formula	system	method	remark	maximum Co–Cl bond distance in the adsorbate [Å]
Co(tmeda)Cl2 adsorbed on Si-terminated CoSi2(111)	tmeda: tetramethylethylenediamine	rev-vdW-DF2	some starts fell apart, so it may be short-lived	2.38